We ran r²SCAN on Ni at the Σ3 (111)[1-10] symmetric tilt grain boundary in fcc Al (substituting for Al 2.3 Å from the boundary plane, one solute atom per 0.83 nm²) (remark: this method missed its lab check; may depend on the cell's size) and found that its energy of the segregated solute minus that of the solute on a substitutional site in bulk Al is 0.08 eV.
We ran HSE06 ΔSCF on r2SCAN geometries on a Zn atom (neighbours O at 1.87, 2.00 and 2.31 Å; H at 1.54 Å; nearest metal Ga at 2.82 Å; 1.54 Å from the defect) at interstitial H (charge -1; as H on metal; nearest metals Zn at 1.5 Å, Zn at 2.0 Å, Zn at 2.7 Å, Zn at 2.8 Å and Zn at 3.0 Å) in amorphous gallium-zinc oxide (1:5 Ga:Zn) (remark: not checked against measurements; a learned potential made the glass; usually not the lowest form at this charge; without the cell's charged background, about 0.2 eV higher per unit of positive charge) and found that its Zn 2p chemical shift in binding energy, referenced to the average of all Zn sites in the defect-free film is 0.17 eV.
When Si2H6* → SiH3SiH2* + H* on a NiSi(111) slab (Ni/Si-terminated) with a preadsorbed EtCp coverage of 1.9 nm⁻² (1.54 nm² cell) is calculated with RPBE//rev-vdW-DF2 (remark: the reactant is unbound in this method, so this means little), the energy barrier for the surface reaction from the adsorbed initial state is 0.28 eV.
When an O vacancy near the interface of amorphous SiO2 on β-Ga2O3(-201) (5.1 Å into the amorphous SiO2 from interface 1, total charge 0, reaction: Si-Si + a free H atom → Si• + H-Si, or a bridge of H) is calculated with RPBE (remark: one path at one site in one model; the start is hardly a minimum; not checked against measurements), the activation energy of the forward reaction is 0.00 eV and the energy difference between final and initial states, E_f − Ei is -1.19 eV.
We ran r2SCAN on HSE06 geometries on the W–vacancy complex (W_Hf–v_Zr) in HfZrO4 (Pc) (polar orthorhombic phase, Hf and Zr in alternate (001) planes, charge -3, spin 1/2, about C1 symmetry, nucleus: W with 7 O at 1.77 to 2.50 Å, part of the defect and with the most spin) (remark: transition-metal guests' couplings missed their lab check; the orbital term is left out, and may be large; the isotropic part lacks core polarization; in a test radical the isotropic part was over 25% off the all-electron value) and found that its dipolar hyperfine constant T(¹⁸³W) (A∥ = A_iso + 2T) is -28.7 MHz.
We ran r²SCAN on a free-standing 1.93 nm thick (0001) film of Al3Ir (P63/mmc) (15 atomic layers, both faces Al-terminated and cut 1.32 Å above the next Al/Ir layer, 300 K, current along [11-20], by projection on atomic spheres) (remark: magnetic here, unlike the bulk, perhaps spuriously) and found that its G_layer/G_total (ballistic, layer 1 from the top, Al) is 5.1 %, its layer-resolved ballistic conductance fraction (layer 2 from the top, mixed Al–Ir plane) is 22.2 %, its G_layer/G_total (ballistic, layer 3 from the top, Al) is 1.9 %, its G_layer/G_total (ballistic, layer 4 from the top, Al) is 1.1 %, its layer-resolved ballistic conductance fraction (layer 5 from the top, mixed Al–Ir plane) is 12.0 % and its G_layer/G_total (ballistic, layer 6 from the top, Al) is 0.9 %.
We ran DD-RSH-CAM on a substitutional As impurity at the Te site in monoclinic BiSbTe3 (P2/m) (an ordered alloy, on the 2n site with 1 Sb + 2 Bi neighbours at a mean 3.04 Å) (remark: this method missed its lab check) and found that its highest thermodynamically stable charge state is 0.00 e and its minimum stable charge state is -1 e.
When the F–vacancy complex (F_O–v_O) in hexagonal La2O3 (P-3m1) (charge -2, spin 3/2, on the O site with 6 La at a mean 2.73 Å and the O site with 4 La at a mean 2.39 Å, about Cs symmetry, nucleus: O with 4 La at 2.30 to 2.43 Å, 2.43 Å from the atom with the most spin, mean of 2 alike) is calculated with HSE (remark: the ground state is unsure), the isotropic part of the ¹⁷O hyperfine tensor is -1.11 MHz, the uniaxial hyperfine constant b of the oxygen-17 nucleus (A∥ = a + 2b) is 1.04 MHz, the oxygen-17 quadrupole coupling constant (QCC) is -1.21 MHz, the η is 0.87, the integrated spin magnetization in the atom's Voronoi volume is 0.124 electrons and the PAW-sphere s spin population of the atom is 0.001 electrons.
We ran r2SCAN ΔSCF on r2SCAN+rVV10 geometries on a C atom (in C6H18N3Zr; bonded to 3 H and N; one of 6 alike) of the adsorbed product of the step Zr(NMe2)4 → Zr(NMe2)3* + NMe2* on clean monoclinic HfO2(-111) surface (coverage 0.76 per nm²) (remark: not checked against measurements; the product may have lower forms) and found that its C 1s core-level binding-energy shift relative to C bonded to 3 H and N in gaseous Zr(NMe2)4, averaged over 8 such atoms is -0.12 eV, its initial-state part of the C 1s shift (relative to C bonded to 3 H and N in gaseous Zr(NMe2)4, a mean over 8 such atoms) is 1.04 eV and its final-state contribution to the C 1s core-level binding-energy shift relative to C bonded to 3 H and N in gas-phase Zr(NMe2)4, averaged over 8 such atoms is -1.16 eV.
We ran r2SCAN+rVV10 on the band of the antisymmetric C-H stretch of CH3 bonded to In (4 modes per cell) at the reacting site after the step Hf-O-H* + InMe3 → Hf-O-InMe2* + CH4 (earlier: HfCl4 binds at O-H and loses Cl as HCl, then H2O replaces the grafted group's Cl with OH, releasing HCl (three times)) on α-cristobalite SiO2(101) with 4.9 single silanols per nm² (1.6 nm² cell) (remark: the product may have lower forms) and found that its ⟨d⟩ of the stretching bonds is 1.091 Å and its interatomic force constant along the bond axis, from the Cartesian Hessian is 30.9 eV/Å².
We ran GGA-PBEsol on perovskite SrTiO3 with 6 Sr replaced by Pb in a supercell of 8 formula units (one quasi-random cell, stress-free, space group P4mm, pseudocubic axes a ≤ b ≤ c, single domain at 0 K and fixed strain) (remark: the same calculation in r2SCAN+rVV10 missed its lab check; the cell is polar, so this may be a frozen ferroelectric's response; omits the quantum motion that keeps real SrTiO3 non-polar) and found that its dielectric constant along b between fields of ±1 MV/cm is 145, its induced polarisation along the b axis at 1 MV/cm is 12.76 μC/cm² and its charged energy density for a b-axis field of 1 MV/cm is 6.19 J/cm³.
When the F–F complex (F_i–F_i) in wurtzite GaN (charge -1, Cs symmetry, local vibrational mode: the highest of 4 found about its light atoms, in a phonon gap) is calculated with r²SCAN (remark: its lab check passed, but had no case like this), the harmonic vibrational frequency is 492 1/cm and the harmonic frequency ω with nitrogen-15 substituted for one nitrogen-14 atom at a distance of 2.29 Å from the defect's fluorine is 483 1/cm.
When N_O with added H near the a-Al2O3/a-InGaZnO4 interface (6.5 Å into the amorphous InGaZnO4 from interface 1) is calculated with HISS (remark: one site in one model; a metastable level in HSE06; the passivant doesn't stay bonded at the defect; the same calculation in HSE06 missed its lab check), the +1/0 CTL referenced to the VBM of amorphous InGaZnO4 is 1.73 eV.
When gaseous InFBr (name: bromofluoroindium) is calculated with binary-encounter-Bethe (BEB) theory on G0W0 levels//ωB97X-D3(BJ) (remark: not checked against measurements), the peak position of the electron-impact ionization cross section is 78 eV.
We ran r²SCAN on an ordered alloy with B on 1 of 16 Ge sites in Ge (Fd-3m) (neutral Ge15B cell of symmetry F-43m, in shear on (111) along [11-2], other stresses relaxed) and found that its change in volume when sheared to 21% strain is -0.4 %, its change in volume when sheared to 24.5% strain is -0.7 %, its change in volume when sheared to 26% strain is -1.0 %, its change in volume when sheared to 28% strain is -1.2 %, its change in volume when sheared to 31.5% strain is -1.9 % and its change in volume when sheared to 35% strain is -2.5 %.
We ran rev-vdW-DF2 on diffusion of F toward the bulk at the stepped Rh(211) surface (the most weakly bound atom of an adsorbed layer of 5.6 F atoms/nm² (4 per cell), with the others left on the surface, from its most stable site on the surface to that up to 2.15 Å deep) (remark: not checked against measurements; the saddle leads to a state with a displaced host atom) and found that its overall electronic energy barrier (w/o ZPVE) is 4.36 eV, its ZPE correction to the activation energy is 0.01 eV and its frequency factor at 300 °C is 1.8e+12 s⁻¹.